Q: What does r²SCAN give for the neutral Bᵢ defect in SnGaAg₄ (space group C2/m, #12) (supercell size: 24 atoms)?
A: The largest shift of a host atom is 0.272 Å.

Task: estimate the r2SCAN+SOC result for the K_Sr defect in Ga₂Ca₂Sr (space group P4/mbm, #127) (1-in-6 replacement) (remark: doubtful: it includes the strain energy of another functional's geometry).
Answer: substitution energy 0.80 eV

Q: What does LDA give for the Si_Bi defect (site 2 of 3) in Bi₃SbTe₆ (space group P2₁/m, #11) (1-in-12 replacement) (remark: doubtful: it includes the strain energy of another functional's geometry)?
A: The substitution energy is 1.11 eV.

Q: What does PBEsol give for Ca2Sn2Se3S (space group I4/mmm)?
A: The shear modulus (Hill average) is 30.02 GPa, the Young's modulus (Hill average) is 76.40 GPa, the highest zone-centre vibration of the computed cell is 199.0 cm⁻¹, the energy of mixing from CaSnS2 and CaSnSe2 in the P4/mmm structure is 4.323 meV/atom, the Poisson's ratio (Hill average) is 0.273 and the longitudinal speed of sound in a polycrystal is 4.468 km/s.

Task: estimate the DD-RSH-CAM result for the Ag_Ca defect in pyrochlore calcium pyroniobate (1-in-8 replacement).
Answer: calculated gap between filled and empty levels 2.765 eV, net spin moment of the cell 1 μB and largest spin moment on one atom 0.485 μB

Q: What does EAM (force field) give for Zr5Ti3Co2Ag6 (space group I4mm)?
A: The bulk modulus is 116 GPa.

Q: What does r2SCAN+SOC give for Cu₂AuPd₂(001) (space group C2/m, #12) (slab thickness = 12.9 Å)?
A: The calculated band gap is 0.00 eV.

Task: estimate the vdW-DF-cx result for the (11-20) surface of LiMgH3 (space group R-3) (7.4 Å film).
Answer: electron affinity 1.80 eV